{"formula": "tungsten trisulfide", "sg": "Pm-3m, no. 221", "case": "+1.2% equibiaxial strain in (111)", "xc": "GFN1-xTB (tight binding)", "total energy per atom referenced to zero strain [meV/atom]": 2.813, "mean in-plane stress σ∥ (positive = tensile) [GPa]": 1.434}
{"formula": "Nb3AsP2", "sg": "Cm, no. 8", "case": "+1.5% equibiaxial strain in (001)", "xc": "PET-MAD-S 1.6 (machine-learned potential)", "total energy per atom referenced to zero strain [meV/atom]": 6.086, "mean in-plane stress σ∥ (positive = tensile) [GPa]": 3.950}
{"formula": "FeNi3", "sg": "R-3m, no. 166", "case": "-3.6% strain applied along the [0001] axis", "xc": "PET-OMat-S (machine-learned potential)", "total energy per atom referenced to zero strain [meV/atom]": 11.99, "applied uniaxial stress (σ > 0 for tension) [GPa]": -9.877}
{"formula": "Ga2In2NAs3", "sg": "Pm, no. 6", "case": "+0.5% equibiaxial strain in (100)", "xc": "DFT-LDA", "total energy per atom referenced to zero strain [meV/atom]": 0.505, "mean in-plane stress σ∥ (positive = tensile) [GPa]": 0.753}